Computed values

With r²SCAN, we obtain for monoclinic W4VGe3Si7 (Cm) (-3.6% biaxial strain in the (100) plane) a density of states N(E) averaged over approximately E_F ± 0.4 eV of 0.214 states/eV per atom. Calculations on C14 Laves phase NbFe2 (P63/mmc) (-3% biaxial strain in the (0001) plane) with TPSS (remark: doubtful) yield a density of states N(E) averaged over approximately E_F ± 0.4 eV of 1.136 states/eV per atom, an electron spin polarization in an energy window around E_F of 9.74 % and a max. atomic spin moment m_s of 1.211 Bohr magnetons. With LDA (VWN), we obtain for trigonal SnIn2Au9 (P-3m1) a density of states N(E) averaged over approximately E_F ± 0.4 eV of 0.338 states/eV per atom. Calculations on hexagonal VTaN2 (P-6) with GGA-PBE yield a density of states N(E) averaged over approximately E_F ± 0.4 eV of 0.244 states/eV per atom.